First-principles data

Calculations on the gas-phase dissociative electron attachment e⁻ + Fe(C4H6)(CO) → Fe(CO)⁻ + 1,3-C4H6 (ligand: butadiene) with CCSD(T)//ωB97X-D3(BJ) (remark: not checked against measurements; some of this molecule's thresholds have a large triples correction) yield a 0 K thermochemical limit for the reaction of 1.42 eV. With PBEsol at r2SCAN's lattice, we obtain for a silicon dopant on a hafnium site next to a tantalum dopant on a hafnium site (Si_Hf–Ta_Hf) in o-hafnium oxide (Pca21) (charge -1, C1 symmetry, atom: the defect's Si, with 3 O as neighbours) a highest single-atom vibrational wavenumber with all other atoms frozen of 407 cm-1. Calculations on an O atom (bonded to 1 In and 2 Ga at 1.82 to 2.21 Å) in amorphous In-Ga-Zn-O (In:Ga:Zn = 1:2:1) (defect-free quenched configuration #6) with r²SCAN (remark: such values missed their lab check; a learned potential made the glass) yield a ¹⁷O QCC (C_Q) of 5.20 MHz and an EFG asymmetry parameter η of 0.45. Calculations on gas-phase abstraction from Si(CH3)4 by CH3 to form Si(CH2)(CH3)3 and CH4 with transition-state theory with Eckart tunneling on PW6B95-D3(BJ)//ωB97X-D3(BJ) yield a log10 k at 100 °C (high-pressure limit, k in cm³ molecule⁻¹ s⁻¹) of -16.8, a log10 k at 200 °C (high-pressure limit, k in cm³ molecule⁻¹ s⁻¹) of -16.0, a log10 k at 300 °C (high-pressure limit, k in cm³ molecule⁻¹ s⁻¹) of -15.3 and a log10 k at 400 °C (high-pressure limit, k in cm³ molecule⁻¹ s⁻¹) of -14.8.